- clean CoSi$_2$(111) surface with Si–Co–Si trilayer termination, C atom (bonded to 2 H, N and C; one of 4 alike) of intact adsorbed Hf(NEtMe)4, coverage 0.91 × 10¹⁴ cm⁻²: r2SCAN ΔSCF on r2SCAN+rVV10 geometries (remark: not checked against measurements; the hole is probably overscreened in this small cell; a charge-transfer final state, so the main line may lie higher) core-level C 1s binding-energy shift (relative to C bonded to 2 H, N and C in gaseous Hf(NEtMe)4, after adding the adsorbate-free surface's work function) 0.71 eV, final-state (screening) part of the C 1s shift (relative to C bonded to 2 H, N and C in gaseous Hf(NEtMe)4, after adding the adsorbate-free surface's work function) -1.31 eV
- β-gallium oxide (No. 12), H$_{\mathrm{i}}$–Si$_{\mathrm{Ga}}$ pair, charge 0, at a 4-fold site of Ga, C1 symmetry, local vibrational mode: the 2nd highest of 5: RPBE at r2SCAN's lattice harmonic wavenumber 1592 cm-1